DFT results

Task: estimate the GGA-PBE result for a thin (110)-oriented layer of NiAl (about 8 Å thick, with Pt for the outermost Al).
Answer: DOS near E_F (about ±0.2 eV) 0.841 states/eV per atom

Q: What does r²SCAN give for filled skutterudite LaFe4P12?
A: The DOS near E_F (about ±0.4 eV) is 0.285 states/eV per atom.